Computed values

formula & symmetry & method & E_f [eV/atom] \\
\hline
trigonal SrHf2N3 & P-3m1, trigonal & r²SCAN & -1.72 \\
trigonal MnPdAs2 & P-3m1, trigonal & r²SCAN & -0.35 \\